At the r2SCAN level, SrCaTiO4 (space group I4mm) shows an electronic permittivity by r2SCAN of 4.60.
According to PBEsol, quasi-harmonic to first order, PaBO4 (space group I41/amd, #141) has a mean linear thermal expansion at 300 K by PBEsol of 4.8 10⁻⁶/K, a mean linear thermal expansion from 300 to 1000 K by PBEsol of 6.1 10⁻⁶/K and a mean Grüneisen parameter at 300 K by PBEsol of 1.15.
At the r2SCAN level, Mo5Re2Os (space group Pmm2) shows a volume of 15.3 Å³ per atom.
At the r2SCAN+rVV10 level, Y3RhSi3 (space group C2/m) shows a magnetic moment of 0.00 μB per atom.
According to HSE06+D3, P2S (space group Cmcm, #63) has a computed least direct gap of 1.01 eV and a density of 2.53 g/cm³.
At the phonons alone in r2SCAN, at 300 K level, ThSbTe (space group P4/nmm) shows a mean free path of electrons at 300 K in r2SCAN of 7.1 nm.
At the r2SCAN level, NbMo2Ge (space group P42/mmc, #131) shows a phonon-limited resistivity at 300 K of 22.6 μΩ cm.
At the HSE06 level, Na3VSe3S (space group R3c, #161) shows a computed least direct gap of 1.52 eV.
At the r2SCAN level, Ba3CdIn2 (space group P-3m1, #164) shows a share of sunlight that a flat surface absorbs of 37 %, a plasmonic quality −ε1/ε2 at 633 nm of 0.59, a reflectance at 633 nm of 64 %, a transmittance of daylight through a film 10 nm thick of 35 % and a contrast of the reflectance between polarisations at 633 nm of 1 points.
At the r2SCAN level, Na2HgTiO4 (space group P2/c, #13) shows a volume of 12.4 Å³ per atom.
At the r2SCAN level, Mo5Si3 (space group P63/mcm) shows a magnetic moment of 0.00 μB per atom.
At the r2SCAN level, potassium lanthanum fluoride (space group P4/mmm, #123) shows a static dielectric constant of 7.5.
According to r2SCAN, Sr4NiPdCu2 (space group Pmma, #51) has a volume of 31.1 Å³ per atom.
At the r2SCAN level, Cs2IrReO8 (space group I-42m, #121) shows a largest atomic moment of 0.56 μB, a magnetisation of 0.00 T and a lead of parallel spins over the best other order of -1 meV per magnetic atom.
According to r2SCAN+D4, ordered BiSbBr1.5Cl0.5 (space group Pm, #6) has a density of 5.73 g/cm³ and an energy above competing phases of 33 meV/atom.
At the r2SCAN level, LiPtSn (space group F-43m) shows a mean ε2 of the transitions between bands from 800 to 2500 nm of 23.8, a mean absorption of a small sphere in water from 700 to 1350 nm of 2.6 μm² per μm³ and a mean absorption of a small sphere in water from 400 to 700 nm of 35.5 μm² per μm³.